CdPtRh2O6 (No. 65), neutral rhodium vacancy defect (Vac_Rh), 30-atom cell, μi = μi(pure element) by SevenNet-l3i5 (machine-learned potential) → E_f 3.6 eV
In7GaSe6S2 (No. 156), neutral antisite gallium on the indium sublattice (Ga_In) (site 7 of 7), 48-atom cell, μi = μi(pure element) by r2SCAN+D4 → E_f 0.0 eV
SrPb3Ti4O12 (No. 38), neutral oxygen vacancy defect (Vac_O) (site 3 of 5), 40-atom cell, μi = μi(pure element) by DFT (r2SCAN) → E_f 5.5 eV
Ti4RhBi2 (C2/c), neutral Bi-on-Rh antisite, 28-atom cell, from the pure elements by DFT (r2SCAN) → E_f 2.8 eV